First-principles data

GaIrTa [P63/mmc] by DFT-PBE => magnetization M 0.00 μB/atom